Simulation summary

PdPt3SiGe3 [I4mm, no. 107]
functional: PET-OMAD-S (machine-learned potential)
elastic-constant Debye temperature TD: 259.7 K

Na2ZnGeO4 [C2/m, no. 12]
functional: GGA-PBE
elastic-constant Debye temperature TD: 539.6 K

ordered ThAs0.75P0.25 [Im-3m, no. 229]
functional: PET-MAD-S 1.6 (machine-learned potential)
elastic-constant Debye temperature TD: 133.8 K

Cd6Te5Se [P31m, no. 157]
functional: GGA-PBE
elastic-constant Debye temperature TD: 158.3 K

SnPbSe2 [P4/mmm, no. 123]
functional: PET-MAD-S 1.6 (machine-learned potential)
elastic-constant Debye temperature TD: 199.8 K

Zn3TeO2 [Cmc2_1, no. 36]
functional: MACE-MPA-0 (machine-learned potential)
elastic-constant Debye temperature TD: 280.1 K

ReCoP [Pnma, no. 62]
functional: GGA-PBE
elastic-constant Debye temperature TD: 418.8 K

CoIrNi2Si4 [P2_1/m, no. 11]
functional: GFN1-xTB (tight binding)
remark: doubtful: it relaxed to a cell whose proportions differ from the given one's by over 8%
elastic-constant Debye temperature TD: 369.2 K

Hf4CN [Cmmm, no. 65]
functional: GGA-PBEsol
elastic-constant Debye temperature TD: 378.0 K

CaPbHfTiO6 [Pm]
functional: SevenNet-0+D3(BJ) (machine-learned potential)
elastic-constant Debye temperature TD: 365.1 K

TaNbS8 [P422]
functional: SevenNet-l3i5 (machine-learned potential)
elastic-constant Debye temperature TD: 312.0 K

Re2CrMoO12 [I4/mmm, no. 139]
functional: PET-OMAD-S (machine-learned potential)
elastic-constant Debye temperature TD: 657.1 K

RuCoAl2 [P4/mmm, no. 123]
functional: GGA-PBEsol
elastic-constant Debye temperature TD: 577.9 K

BaSr2Sn3O9 [P-3m1, no. 164]
functional: rigid-ion Morse (force field)
elastic-constant Debye temperature TD: 517.2 K

ordered Mg0.5Cd0.5O [P4/mmm, no. 123]
functional: GGA-PBE
elastic-constant Debye temperature TD: 485.2 K

Li2TaNbO6 [R3, no. 146]
functional: PET-OMat-S (machine-learned potential)
elastic-constant Debye temperature TD: 508.7 K

YScTa2O8 [P1, no. 1]
functional: MACE-MPA-0 (machine-learned potential)
elastic-constant Debye temperature TD: 399.9 K

Li2NbBiO6 [R-3, no. 148]
functional: GGA-PBEsol
elastic-constant Debye temperature TD: 525.4 K

In4SbAs2P [P-42m]
functional: LDA
remark: doubtful
elastic-constant Debye temperature TD: 225.2 K

Nb4CN [P2_1/m, no. 11]
functional: GGA-PBEsol
elastic-constant Debye temperature TD: 535.1 K

Ga2PAs [Pmn21]
functional: GGA-PBEsol
elastic-constant Debye temperature TD: 377.6 K

Th2SiGe [Pmc21]
functional: GGA-PBEsol
elastic-constant Debye temperature TD: 232.1 K

ordered Zn0.5Cd0.5Te [P-4m2, no. 115]
functional: r²SCAN
elastic-constant Debye temperature TD: 190.1 K

Mg7Zn [P-6m2]
functional: r²SCAN
elastic-constant Debye temperature TD: 381.0 K